Task: estimate the ωB97M-V/SMD//B3LYP-D4 result for the Ga-O bond-breaking reaction in wet etching of Ga silicate by aqueous H3PO4 (cluster model Ga(OH)2(H2O)-OSi(OH)3) (3 further explicit waters, etchant at 1 mol/L, a path on which the metal first binds the new group) (remark: this method missed its lab check; the change with temperature is unreliable; the metal has fewer neighbors than in many solids, so may react far more easily than its film; the metal may hold too few waters; ωB97M-V's barriers on metals are below measured ones; forms with a further bridge, which can be much lower, were left out).
Answer: activation free energy at 80 °C (largest rise from the reactants or any earlier minimum) 31.2 kJ/mol, log10 of the per-bond transition state theory rate in s⁻¹ at 80 °C in 1 M etchant 8.3, activation free energy at 160 °C (largest rise from the reactants or any earlier minimum) 34.7 kJ/mol and log10 of the per-bond transition state theory rate in s⁻¹ at 160 °C in 1 M etchant 8.8

Q: What does ωB97M-V/SMD//B3LYP-D4 give for the aqueous cleavage of the Ge-Si bond of GeH2(OH)-SiH3 (a cluster model of SiGe) by HF2⁻ with NH4⁺ (3 further explicit waters, etchant at 1 mol/L, its parts already together, direct path with no adduct) (remark: this method missed its lab check; the change with temperature is unreliable; ωB97M-V's barriers for Ge and SiGe are far above those from measured etch rates)?
A: The activation free energy at 80 °C (largest rise from the reactants or any earlier minimum) is 160.1 kJ/mol and the log10 of the pseudo-first-order Eyring rate constant per bond in s⁻¹ at 80 °C and 1 mol/L preassociated etchant is -10.8.

Q: What does ωB97M-V/SMD//B3LYP-D4 give for the aqueous cleavage of the Si-O bond of Si(CH3)2(OH)-OSiH3 (a cluster model of a low-k organosilicate) by H2F3⁻ (3 further explicit waters, etchant at 1 mol/L, associative path) (remark: this method missed its lab check; the change with temperature is unreliable)?
A: The activation free energy at 80 °C (largest rise from the reactants or any earlier minimum) is 84.6 kJ/mol and the log10 of the per-bond transition state theory rate in s⁻¹ at 80 °C in 1 M etchant is 0.4.

Task: estimate the ωB97M-V/SMD//B3LYP-D4 result for the Y–O cleavage reaction Y(OH)2(H2O)–OSi(OH)3 + H2O2 in water (yttrium silicate cluster model, O–O bond unbroken) (3 further explicit waters, etchant at 1 mol/L, a path on which the metal first binds the new group) (remark: this method missed its lab check; the change with temperature is unreliable; the metal has fewer neighbors than in many solids, so may react far more easily than its film; the metal may hold too few waters; ωB97M-V's barriers on metals are below measured ones; forms with a further bridge, which can be much lower, were left out).
Answer: activation free energy at 80 °C (largest rise from the reactants or any earlier minimum) 35.4 kJ/mol and log10 of the per-bond transition state theory rate in s⁻¹ at 80 °C in 1 M etchant 7.6